Simulation summary

Task: estimate the result of a mean-field microkinetic model on RPBE//rev-vdW-DF2 (worse than guessing on published processes) for thermal ALD of Ir on Ir(100) from Ir(C2H4)2Cp, then CH3OH (doses: 10 Pa for 2 s then 100 Pa for 10 s, with 5 s purges) (remark: this model missed its lab check; the model has no sink for the precursor's carbon, so any that stays limits growth; no growth of Ir; that may be false, as this functional puts deposition too far uphill).
Answer: net per-cycle Ir growth at 100 °C 0.00 atoms/nm², net per-cycle Ir growth at 200 °C 0.00 atoms/nm², net per-cycle Ir growth at 300 °C 0.00 atoms/nm² and net per-cycle Ir growth at 400 °C 0.00 atoms/nm²